First-principles data

a-SiO2 slab with 4.1 surface OH per nm², H2 adsorbed on a full inhibitor layer of pivalic acid (bound by tBuCOOH + OH* → C5H9O2* + H2O; 2.8 per nm²), supercell area of 1.45 nm² by HSE06-D3(BJ)//r²SCAN+rVV10 (remark: r2SCAN+rVV10 missed its lab check on layers' densities and losses; one patch of a glass that a learned potential made; the slab has a lower form) => molecular ΔE_ads (negative for binding) -0.13 eV
clean ruthenium (0001) surface, H2 adsorbed on a full inhibitor layer of acetylacetone (enol) (bound by Hacac → C5H7O2* + ½ H2; 2.5 per nm²), supercell area of 1.57 nm² by optB88-vdW//r²SCAN+rVV10 (remark: r2SCAN+rVV10 missed its lab check on layers' densities and losses; the adsorbed molecule has a nearly broken bond) => molecular ΔE_ads (negative for binding) -0.23 eV
clean tungsten (110) surface, bis(cyclopentadienyl)dimethylhafnium adsorbed on a full inhibitor layer of ethanol (bound by EtOH → C2H5O* + ½ H2; 6.7 per nm²), supercell area of 1.48 nm² by optB88-vdW//r²SCAN+rVV10 (remark: not checked against measurements) => molecular ΔE_ads (negative for binding) -0.78 eV
bare TiN(100) slab, methoxytrimethylsilane adsorbed, supercell area of 1.16 nm² by RPBE//r²SCAN+rVV10 (remark: not checked against measurements) => molecular ΔE_ads (negative for binding) 0.45 eV
amorphous Si3N4 with 4.3 NH2 and 4.3 NH per nm², (ethylcyclopentadienyl)(pyrrolyl)ruthenium adsorbed on a full inhibitor layer of acetic acid (bound by AcOH + NH2* → C2H3O2* + NH3; 4.3 per nm²), 1.16 nm² cell by ωB97M-V//r²SCAN+rVV10 (remark: not checked against measurements; one patch of a glass that a learned potential made; the slab has a lower form) => molecular ΔE_ads (negative for binding) -0.98 eV
amorphous Al2O3 with 7.2 OH per nm², (tert-butyl)phosphine adsorbed, 1.11 nm² cell by rev-vdW-DF2//r²SCAN+rVV10 (remark: not checked against measurements; one patch of a glass that a learned potential made; the slab has a lower form) => molecular ΔE_ads (negative for binding) -0.86 eV
a-HfO2 slab with 6.7 surface OH per nm², dichlorobis(cyclopentadienyl)hafnium adsorbed on a full inhibitor layer of aniline (bound by aniline + OH* → C6H6N* + H2O; 4.2 per nm²), less one molecule per cell,, supercell area of 1.19 nm² by optB88-vdW//r²SCAN+rVV10 (remark: not checked against measurements; one patch of a glass that a learned potential made) => molecular ΔE_ads (negative for binding) -1.11 eV